DFT results

ωB97X-D3(BJ) gives the gas-phase reaction MoOCl4 + SiF(OH)(OSiH3)2 → Mo(OSiF(OSiH3)2)(OH)Cl4 (second reactant: a molecular model of a silanol beside a fluoride; surface modeled: silica) a r_H–O (broken bond, product geometry) of 4.12 Å.
r2SCAN on HSE06 geometries predicts that Zr-site Cr in baddeleyite (zirconium dioxide) (charge +1, spin 1/2, about C1 symmetry, nucleus: O with 1 Cr at 1.78 Å and 2 Zr at 2.16 to 2.21 Å, 1.78 Å from the atom with the most spin) (remark: in a test radical the isotropic part was over 25% off the all-electron value) has an isotropic hyperfine interaction with the oxygen-17 nucleus of -0.41 MHz and an anisotropic part b of the ¹⁷O hyperfine interaction (A∥ = a_iso + 2b) of -11.7 MHz.
LAK on r2SCAN geometries predicts that an In atom (neighbours O at 2.13, 2.16, 2.19, 2.21 and 2.28 Å; H at 1.97 Å; nearest metal In at 3.23 Å; 1.97 Å from the defect) at an O vacancy holding one H (charge +1; as H on metal; the missing O was bonded to 4 In; nearest metals In at 2.2 Å, In at 2.3 Å, In at 2.3 Å, In at 2.4 Å and In at 3.6 Å) in non-crystalline In-Ga oxide of metal composition In:Ga = 3:1 (remark: such values missed their lab check, which had only other elements; a learned potential made the glass; the sign means little, as η is near 1) has a C_Q(¹¹⁵In) of -103 MHz and a η (EFG) of 0.93.
PBEsol on rescaled r2SCAN geometries gives a free-standing 0.48 nm thick (110) film of ZrSi2 (Cmcm) (8 atomic layers, both faces Si-terminated and cut 0.37 Å above the next Si layer) (remark: not checked against measurements; partly reconstructed from the ideal cut) a formation energy per atom relative to the bulk compound at 0 K (chemical potential of excess atoms taken from silicon in the diamond structure) of 0.704 eV per atom and a surface energy per nominal area at 0 K (excess atoms referenced to diamond-cubic Si) of 1.64 J m⁻².
HSE06 on r2SCAN+rVV10 geometries gives Ca and Sn co-doped wurtzite GaN (12.5% and 12.5% of cation sites, respectively) (zero stress, single Ga₃₆Ca₆Sn₆N₄₈ SQS, homogeneous polarization switching via the nonpolar h-BN-like phase) a computed bandgap energy (at the transition state) of 1.74 eV.
rev-vdW-DF2 gives OH(ads) on PF₃-precovered Rh(111) with a PF₃ areal density of 3.0 × 10^14 cm⁻² (lateral cell area: 1.01 nm²) (remark: this method missed its lab check on clean surfaces) an energy of formation from H₂O(g) and H₂(g) of -0.02 eV and an adsorption energy difference from the bare surface (positive if weaker) of 0.00 eV.
r²SCAN gives Hf-site Ti complexed with H in an interstitial position in m-hafnia (charge 0, C1 symmetry, local vibrational mode: the 3rd highest of 3, a bend or wag of H across its bond to O) (remark: may lie within the host's longitudinal optical band) a harmonic isotopic shift on replacing ¹⁶O with ¹⁸O at a site 0.98 Å from the defect's H of -2.3 cm^-1.
ωB97M-V//ωB97X-D3(BJ) gives the reactant complex of the gas-phase abstraction Cu(dmap)2 + CH3 → Cu(CH3N(CH3)CH2C(CH3)O)(dmap) + CH4 (singlet; dmap: 1-dimethylamino-2-propoxide) (remark: not checked against measurements) a ΔH_298 with respect to the isolated reactants of -42.5 kJ mol⁻¹.